Task: estimate the PBEsol result for NiW3 (Fm-3m) (remark: without LO-TO splitting).
Answer: highest zone-center phonon frequency 193 cm⁻¹

Task: estimate the rigid-ion Morse (force field) result for Sr3CaNi4O8 (Pm) (remark: without LO-TO splitting).
Answer: highest zone-center phonon frequency 666 cm⁻¹

Task: estimate the PBEsol result for Cr2Ti4W2Ta (C2/m, No. 12) (remark: without LO-TO splitting).
Answer: highest zone-center phonon frequency 275 cm⁻¹

Q: What does MACE-MPA-0 (machine-learned potential) give for Ta5Mn4Ni (P4/mmm) (remark: without LO-TO splitting)?
A: The highest zone-center phonon frequency is 256 cm⁻¹.

Q: What does PET-MAD-S 1.6 (machine-learned potential) give for Pb3RuY3Ge2 (P-62m, No. 189) (remark: without LO-TO splitting)?
A: The highest zone-center phonon frequency is 191 cm⁻¹.

Task: estimate the SevenNet-0 (machine-learned potential) result for Sr3Sc2TiO9 (P-3m1) (remark: without LO-TO splitting).
Answer: highest zone-center phonon frequency 719 cm⁻¹

Task: estimate the MACE-MPA-0 (machine-learned potential) result for Al3Pt2Ru4Ti3 (P-3m1, No. 164) (remark: without LO-TO splitting).
Answer: highest zone-center phonon frequency 318 cm⁻¹

Task: estimate the PBEsol result for NbTi3CN3 (Amm2, No. 38) (remark: without LO-TO splitting).
Answer: highest zone-center phonon frequency 697 cm⁻¹

Task: estimate the PBEsol result for BiSr2SbO6 (C2/m, No. 12) (remark: without LO-TO splitting).
Answer: highest zone-center phonon frequency 662 cm⁻¹

Task: estimate the MACE-MPA-0 (machine-learned potential) result for Ti4Sr4O11 (Amm2, No. 38) (remark: without LO-TO splitting).
Answer: highest zone-center phonon frequency 684 cm⁻¹

Q: What does PET-OMat-S (machine-learned potential) give for Al2InPSb2 (Cm, No. 8) (remark: without LO-TO splitting)?
A: The highest zone-center phonon frequency is 393 cm⁻¹.

Task: estimate the PBEsol result for Mn4SnC2As (P-6m2) (remark: not the ground state; without LO-TO splitting).
Answer: highest zone-center phonon frequency 607 cm⁻¹

Q: What does PBEsol give for WAl2O6 (P-31m, No. 162) (remark: without LO-TO splitting)?
A: The highest zone-center phonon frequency is 862 cm⁻¹.

Q: What does SevenNet-0 (machine-learned potential) give for ZrHf2SiSe8 (P-42m, No. 111) (remark: without LO-TO splitting)?
A: The highest zone-center phonon frequency is 369 cm⁻¹.

Q: What does PBEsol give for GaHg2AgTe4 (I-42m, No. 121) (remark: without LO-TO splitting)?
A: The highest zone-center phonon frequency is 192 cm⁻¹.

Q: What does HSE06 give for GaFeZr2C (P4/mmm, No. 123) (remark: not the ground state; without LO-TO splitting)?
A: The highest zone-center phonon frequency is 726 cm⁻¹.

Q: What does rev-vdW-DF2 give for PtTe2O8 (C2/m) (remark: without LO-TO splitting)?
A: The highest zone-center phonon frequency is 835 cm⁻¹.

Task: estimate the PBEsol result for Ta2W5 (R-3m) (remark: without LO-TO splitting).
Answer: highest zone-center phonon frequency 204 cm⁻¹

Q: What does PET-MAD-S 1.6 (machine-learned potential) give for Ba4BiTe2I (I4/mmm) (remark: without LO-TO splitting)?
A: The highest zone-center phonon frequency is 104 cm⁻¹.

Q: What does MACE-MPA-0 (machine-learned potential) give for BiNa2Cs (Fm-3m, No. 225) (remark: without LO-TO splitting)?
A: The highest zone-center phonon frequency is 108 cm⁻¹.

Q: What does rev-vdW-DF2 give for As2STe2 (R-3m, No. 166) (remark: without LO-TO splitting)?
A: The highest zone-center phonon frequency is 223 cm⁻¹.

Q: What does PET-OMat-S (machine-learned potential) give for InAl2Ru5 (Cmmm, No. 65) (remark: without LO-TO splitting)?
A: The highest zone-center phonon frequency is 286 cm⁻¹.

Task: estimate the PBEsol result for BeHg2SSe2 (Imm2) (remark: without LO-TO splitting).
Answer: highest zone-center phonon frequency 474 cm⁻¹

Task: estimate the PET-OMAD-S (machine-learned potential) result for lithium aluminum disulfide (LiAlS2) (I-42d, No. 122) (remark: without LO-TO splitting).
Answer: highest zone-center phonon frequency 430 cm⁻¹

Task: estimate the SevenNet-l3i5 (machine-learned potential) result for PbCs2F6 (Fm-3m, No. 225) (remark: without LO-TO splitting).
Answer: highest zone-center phonon frequency 451 cm⁻¹

Task: estimate the PET-MAD-S 1.6 (machine-learned potential) result for VHf3C3N (R3m, No. 160) (remark: without LO-TO splitting).
Answer: highest zone-center phonon frequency 702 cm⁻¹

Q: What does PET-OMat-S (machine-learned potential) give for Pd2Si3 (P-4c2, No. 116) (remark: without LO-TO splitting)?
A: The highest zone-center phonon frequency is 381 cm⁻¹.

Q: What does EAM (force field) give for Cu5Co4 (I4/mmm, No. 139) (remark: without LO-TO splitting)?
A: The highest zone-center phonon frequency is 256 cm⁻¹.

Task: estimate the PBEsol result for ScAg5As (P4/mmm) (remark: without LO-TO splitting).
Answer: highest zone-center phonon frequency 215 cm⁻¹

Task: estimate the PBEsol result for D022 TiAl3 (I4/mmm) (remark: without LO-TO splitting).
Answer: highest zone-center phonon frequency 349 cm⁻¹

Task: estimate the PBEsol result for AlSnO3 (P-31m) (remark: without LO-TO splitting).
Answer: highest zone-center phonon frequency 737 cm⁻¹

Task: estimate the PET-OMat-S (machine-learned potential) result for Al4CoZnO8 (F-43m, No. 216) (remark: without LO-TO splitting).
Answer: highest zone-center phonon frequency 742 cm⁻¹